Task: estimate the r²SCAN+rVV10 result for a surface Ti atom (bonded to 5 N, and to O of the adsorbate; 0.1 Å below the adsorbate-free surface's top heavy atom; one of 2 alike) beside reacted hexafluoroacetylacetone (enol) (split into C5H2F5O2 (on Ti) and F (on Ti)) on bare TiN (100) substrate (coverage 0.86 per nm²) (remark: other products may be lower).
Answer: minimum bond distance r_min(Ti–N) 2.06 Å, length of the longest titanium–nitrogen bond 2.14 Å and Ti(surface)-O(adsorbate) bond distance 2.24 Å